First-principles data

OH-terminated amorphous SiO2 (4.1 OH nm⁻²), band of the symmetric Si-O stretch of OH bonded to Si (one mode per cell) at the reacting site before the step O-H* + (O)2Hf(C5H5)(NMe2)* → (O)3Hf(C5H5)* + HNMe2 (earlier: HfCp(NMe2)3 binds at O-H and loses NMe2 as HNMe2, then the grafted group loses NMe2 as HNMe2 to another O-H), 1.5 nm² surface cell / DFT-PBEsol (remark: such values missed their lab check in r2SCAN+rVV10; one small patch, and a learned potential made the glass) / harmonic wavenumber 878 cm-1